Calculated properties

With r2SCAN+rVV10 with HSE06 band edges, we obtain for ML MoTe₂ on a NiSi₂ (110) electrode (remark: this method failed a lab check: a barrier's change between two contacts, against spectra) a φ_Bn of 0.797 eV and a φ_Bp of 0.578 eV.